DFT results

substitutional N on an O site with added H near the amorphous HfO2/amorphous InGaZn4O7 interface, 6.7 angstroms inside the InGaZn4O7 (amorphous) from interface 1; HISS (remark: one site in one model; one charge is only metastable; the glass itself may hold the carrier; the passivant doesn't stay bonded at the defect; includes a wider rearrangement of the stack; an unsure charge correction; its depth differs with its charge; the same calculation in HSE06 missed its lab check); +5/+4 trap level above the valence band edge of amorphous InGaZn4O7 3.90 eV
V_O + N near the interface of a-Al2O3 on a-InGaZn4O7, 0.7 angstroms inside the Al2O3 (amorphous) from interface 1; HISS (remark: one site in one model; the same calculation in HSE06 missed its lab check); 0/-1 trap level above the valence band edge of amorphous InGaZn4O7 2.91 eV